First-principles data

crystal  symmetry  system  theory  result
MoO3  R-3  -  r²SCAN  magnetization M 0.0 Bohr magnetons per atom
GeAt₂  P-3m1, #164  -  HSE06, on the structure from r²SCAN+rVV10  optical dielectric constant ε_∞ calculated with HSE06 8.99
Li₅Ag₃Ti₄O₁₂  C2/m, #12  -  HSE06  calculated electronic band gap 3.4 eV
(PH₄)Cl·3HF  P1, #1  -  r²SCAN, static, by perturbation theory  maximum co-polarised NLO coefficient d in the static limit 3.77 pm/V; static powder d_eff 2.08 pm/V
MgHgSi₂As₄  I-4, #82  -  HSE06  magnetization M 0.0 Bohr magnetons per atom
CeCmO4  P4/nmm  -  r²SCAN  ΔH_f -3.4 eV atom⁻¹
NaSnBr₃  R3c, #161  -  r²SCAN+rVV10  magnetization M 0.0 Bohr magnetons per atom
MgHg₂Cd₂Se₅  I-4m2, #119  -  r²SCAN+rVV10  modulus of rigidity 14 GPa; tensile modulus 39 GPa
Ba₃Pb₃TiNb₄O₁₈  R3m, #160  -  r²SCAN with the gap of HSE06, with independent particles  largest principal refractive index at 450 nm 2.51
ZnSc3N2  P63/mmc  -  r²SCAN  bulk modulus 125 GPa
KNaIn2O4  R-3m  -  HSE06  calculated electronic band gap 3.7 eV
ZrWMo₂O₈  Cmc2₁, #36  -  HSE06  calculated electronic band gap 2.1 eV
Mg₄Nb₂WO₁₂  R-3, #148  -  r²SCAN, of the electrons alone, at long wavelengths  optical birefringence 0.088; refractive index (RI) 2.160
K₃TaNb₂O₆(BO₃)₂  Cm, #8  -  r²SCAN  ΔH_f -2.8 eV atom⁻¹
Mg₁₂SeS₂₂  P3, #143  temperature: 300  HSE06  lattice thermal conductivity along the most conductive direction at 300 K from the Boltzmann transport equation with HSE06 2.47 W/m·K; isotropic average of κ_l at 300 K in the absence of isotopic disorder (HSE06 Boltzmann transport calculation) 2.33 W/m·K; Γ_4ph/Γ_total of heat-carrying modes (300 K, BTE, HSE06) 11.0 %; Λ_50 at 300 K (phonon BTE, HSE06) 13.5 nm; lattice contribution to the a-axis thermal conductivity at 300 K (HSE06 + BTE) 2.47 W/m·K; phononic thermal conductivity κ_ph parallel to the crystallographic b axis at 300 K from the BTE at the HSE06 level 2.47 W/m·K
rutile NbO₂(101)  -  -  r²SCAN+rVV10  WF 4.0 eV
Ba3Si4P6  P21/m  -  r²SCAN+rVV10  magnetization M 0.0 Bohr magnetons per atom
La4O4S3  Amm2  -  r²SCAN  atomic volume 20 Å^3/atom
Na₃Al₂V₃O₁₂  Ia-3d, #230  -  r²SCAN  pressure coefficient of the mean refractive index 2.72 10⁻³ per GPa; max. stress optical coefficient (SOC) 3.40 per TPa; maximum acousto-optic figure of merit M_2 for longitudinal waves 0.60 10⁻¹⁵ s³/kg; maximum n⁷p²/(ρv) for Brillouin scattering 62.2 10⁻⁹ m² s/kg
Rb₉In₄As₇  P-1, #2  -  r²SCAN  ΔH_f -0.6 eV atom⁻¹
ScTa₃O₆  P6₃22, #182  -  r²SCAN  crystallographic density D_x 9.61 g/cm3; energy above the lowest-energy combination of other phases 41 meV per atom; cohesive energy of the solid 7.42 eV atom⁻¹
ζ-Ti₄N₃  -  -  isotropic Eliashberg theory in r²SCAN  T_c obtained from the isotropic Eliashberg equations with the r²SCAN functional 2.5 K
CaAg₂Si₂(013)  Pmma, #51  -  r²SCAN  WF 4.0 eV
RuPo2  Pnnm  (101) surface  r²SCAN  VBM depth below vacuum 4.5 eV